DFT results

formula & theory & remark & result \\
\hline
the reaction CH3CH(CH2)CH3* → CH3C(CH2)CH3* + H* on Al/Sc-terminated Al3Sc(111) & rev-vdW-DF2 & this method missed its lab check & forward activation barrier from the adsorbed reactant 0.65 eV \\
decomposition of adsorbed Al(CH3CH(CH2)CH3)F2 to adsorbed AlF2 and CH3CH(CH2)CH3 on aluminum-terminated RuAl(100) & RPBE//rev-vdW-DF2 & - & forward activation barrier from the adsorbed reactant 1.32 eV; transition-state energy referenced to the vapour-phase reactant -0.28 eV \\